Calculated properties

BaAu2VSe4(010) surface (No. 23), slab thickness = 7.8 Å by HSE06 -> computed E_g 1.8 eV
KAgHfF6 (No. 149), neutral Ag interstitial, 27-atom cell, chemical potentials of the pure elements by r²SCAN -> formation enthalpy 2.1 eV
La2ZnCrO6 (R-3), (11-20) surface, 5.5 Å film by PBEsol -> magnetization M 0.2 Bohr magnetons per atom
Ba2Cu4SnGe3 (No. 21) by r2SCAN+SOC -> mean density of states in a window of roughly ±0.4 eV centred on E_F 0.478 states/eV per atom
ZrTi2WN2 (No. 38) by MS0 -> computed E_g 0.0 eV
HfZr2Rh2NiAl3(010) surface (No. 38), slab thickness = 12.1 Å by PBEsol -> mean density of states in a window of roughly ±0.2 eV centred on E_F 0.768 states/eV per atom
Zr2Ti2VN5 (No. 166), Na substitutional on Zr, site fraction 1/8 by r2SCAN+SOC (remark: doubtful: the cells may differ in a second way, such as a distortion that only some of them made, so their differences needn't come from the stated change) -> mean density of states in a window of roughly ±0.4 eV centred on E_F 0.419 states/eV per atom
TaNiGa(10-10) surface (No. 189), slab thickness = 10.9 Å by HSE06 (remark: doubtful: it includes the strain energy of another functional's geometry) -> surface energy per unit area 2.8 J/m2